Computed values

r2SCAN+rVV10 run on hydroxylated α-cristobalite SiO2(101) (single silanols, 4.9 OH/nm²), band of the symmetric Ge-O stretch of OH bonded to Ge (one mode per cell) at the reacting site before the step Ge-O-H* + Hf(NMe2)4 → Ge-O-Hf(NMe2)3* + HNMe2 (earlier: GeCl4 binds at O-H and loses Cl as HCl, then H2O replaces the grafted group's Cl with OH, releasing HCl (three times)), 1.6 nm² supercell (remark: such values missed their lab check in r2SCAN+rVV10; less sure, as it couples to atoms that were held) finished: ω_harm = 704 1/cm, harmonic band position after H → D exchange = 688 1/cm